Simulation summary

Calculations on a sheet of Ta2Cr2O11 [R-3m] (2 layers) with rVV10 yield an electron affinity of 6.62 eV. With LDA, we obtain for the (010) surface of MgZn3SSe3 [Cm] (6.0 Å film) (remark: doubtful: it includes the strain energy of another functional's geometry) a surface energy σ of 0.61 J/m2. Calculations on neutral Vac_Al (next to 10 Al and 1 Co) in MnCoAl12 [Amm2] (supercell of 28 atoms) with BLYP yield an electronic density of states near the Fermi level (within about 0.4 eV) of 0.314 states/eV per atom. Calculations on neutral N_i in Pt2Pd5Al [Pbam] (supercell of 32 atoms) with HISS yield an electronic density of states near the Fermi level (within about 0.4 eV) of 0.523 states/eV per atom. Calculations on Br substituting for S (site 1 of 3) in a sheet of Hf2Pt2S3Se5 (1 in 9) with r2SCAN yield a calculated widest band gap in the vicinity of the Fermi level of 0.578 eV and a calculated E_gap (HOMO-LUMO) of 0.000 eV. With WC, we obtain for a (001)-oriented Ge2Si3 surface [C2/c] (12.4 Å film with H-terminated surfaces) a valence band maximum below the vacuum level of 4.62 eV. Calculations on Ni5GaSe8 [I-4m2] with r2SCAN yield a cell parameter a of 7.148 Å and a lattice parameter c of 10.10 Å. Calculations on a neutral S vacancy (site 5 of 5) in HfTi4S10 [P-3m1] (45-atom cell, from the pure elements) with r²SCAN+D3(BJ)+SOC (remark: doubtful: it includes the strain energy of another functional's geometry) yield an energy of formation of 4.06 eV. Calculations on a neutral Ga vacancy in InGaAlP3 [P21] (24-atom cell, from the pure elements) with r2SCAN yield an energy of formation of 4.78 eV. With r2SCAN, we obtain for In2BiSbO8 [Immm] a calculated density of 7.406 g/cc, an average nearest-neighbour interatomic distance of 2.031 Å, a cell parameter a of 6.551 Å, a length of lattice vector b of 6.728 Å, a lattice parameter c of 7.003 Å and a mean interatomic distance between bismuth and its 6 nearest neighbouring atoms of 2.119 Å. Calculations on neutral Va_C (site 7 of 8) in HfTa3V4C8 [Pm] (32-atom cell, chemical potentials of the pure elements) with PET-OMat-S (machine-learned potential) yield an energy of formation of -0.04 eV. With PBEsol, we obtain for Ni18Al4GaSi [I4/mmm] an E_form of -0.44 eV atom⁻¹. Calculations on MgCu2Zn6 [C2/m] with PET-OMat-S (machine-learned potential) yield an E_form of -0.04 eV atom⁻¹. Calculations on a (100)-oriented film of Sc2Pt2Ga (around 8 Å in thickness, indices relative to the ordered structure's axes, outermost Ga exchanged for In) with optPBE-vdW yield an E_vac − E_F of 4.46 eV. With PBEsol+U, we obtain for neutral Vac_Am in AmCl3 [P63/m] (supercell of 24 atoms) a net magnetic moment of the simulation cell (spin only) of 27.07 μ_B and a highest spin magnetic moment among all atomic sites of 5.650 μ_B. Calculations on Al_Sn in SrLaFeSnO6 [Pc] (1 out of 4) with r2SCAN (remark: not the ground state) yield a net magnetic moment of the simulation cell (spin only) of 19 μ_B and a highest spin magnetic moment among all atomic sites of 3.936 μ_B. Calculations on AuCu3-type UPb3 [Pm-3m] with r2SCAN (remark: not the ground state) yield a magnetization M of 0.71 Bohr magnetons per atom. Calculations on Ta2W5MoN8 [P1] with r2SCAN yield a cell parameter a of 2.877 Å, a length of lattice vector b of 6.425 Å and a lattice parameter c of 9.567 Å. With HSE06, we obtain for a (001)-oriented CuSbTe surface [Pnma] (d_slab = 9.0 Å) a calculated E_g of 0.00 eV. With r2SCAN, we obtain for YSc2Al [P4/mmm] an electronic density of states near the Fermi level (within about 0.4 eV) of 1.191 states/eV per atom. With PBEsol, we obtain for FrRbK2BrCl3 [Pm] a m_e* of 0.39 m0. Calculations on a (010)-oriented Ag5Cu surface [Amm2] (d_slab = 4.2 Å) with r2SCAN yield an E_vac − E_F of 4.26 eV. Calculations on Au_Pt (next to 4 Pd and 8 Pt) in MoPt6Pd [P4/mmm] (1 out of 24) with r²SCAN+rVV10 yield an electronic density of states near the Fermi level (within about 0.4 eV) of 0.916 states/eV per atom. Calculations on As_S (next to 4 Bi) in SrBi2S4 [Cmcm] (1 out of 16) with LDA (remark: doubtful: differences from other cells or methods may come from unequal k-meshes, smearings or other settings) yield a highest spin magnetic moment among all atomic sites of 0.297 μ_B.